Simulation summary

rhombohedral Sb$_{4}$Se$_{3}$ in R-3m
functional: r2SCAN+D4
magnetic moment per atom: 0.00 Bohr magnetons per atom

tetragonal FeRh$_{5}$Ga$_{4}$ intermetallic in P4/mmm
functional: r2SCAN+rVV10
magnetic moment per atom: 0.00 Bohr magnetons per atom

hexagonal TbMn$_{6}$Ge$_{6}$ (terbium manganese germanide) in P6/mmm
functional: r2SCAN meta-GGA
remark: 4f moments left out
magnetic moment per atom: 0.00 Bohr magnetons per atom

trigonal tin ditelluride in P-3m1
functional: rev-vdW-DF2
magnetic moment per atom: 0.00 Bohr magnetons per atom

Ti3Tc2Zn in P4/mmm
functional: r2SCAN+rVV10
magnetic moment per atom: 0.00 Bohr magnetons per atom

tetragonal CaPtGa$_{5}$ intermetallic in P4/mmm
functional: r2SCAN meta-GGA
magnetic moment per atom: 0.00 Bohr magnetons per atom

monoclinic Pd$_{16}$ZnSi$_{15}$ (palladium zinc silicide) in Cm
functional: r2SCAN meta-GGA
magnetic moment per atom: 0.00 Bohr magnetons per atom

rhombohedral Ta$_{8}$Al intermetallic in R-3
functional: r2SCAN meta-GGA
magnetic moment per atom: 0.00 Bohr magnetons per atom

orthorhombic terbium cobaltate
functional: r2SCANh
remark: 4f moments left out
magnetic moment per atom: 0.00 Bohr magnetons per atom

α-NbPt$_{3}$
functional: r2SCAN meta-GGA
magnetic moment per atom: 0.00 Bohr magnetons per atom

chalcopyrite AgGaSe2 in I-42d
functional: r2SCAN+rVV10
magnetic moment per atom: 0.00 Bohr magnetons per atom

cubic YHf$_{3}$N (yttrium hafnium nitride) in Pm-3m
functional: r2SCAN meta-GGA
magnetic moment per atom: 0.00 Bohr magnetons per atom

cubic ScMg$_{2}$Ag intermetallic in F-43m
functional: r2SCAN meta-GGA
magnetic moment per atom: 0.00 Bohr magnetons per atom

tetragonal Zn$_{2}$SnS$_{4}$ (zinc tin sulfide) in I-4
functional: r2SCAN meta-GGA
magnetic moment per atom: 0.00 Bohr magnetons per atom

tetragonal CuMg$_{2}$InSe$_{4}$ (copper magnesium indium selenide) in I-42m
functional: r2SCAN meta-GGA
magnetic moment per atom: 0.00 Bohr magnetons per atom

triclinic Ca$_{5}$AlTi$_{3}$TaSi$_{5}$O$_{25}$ in P-1
functional: HSE06 hybrid DFT
magnetic moment per atom: 0.00 Bohr magnetons per atom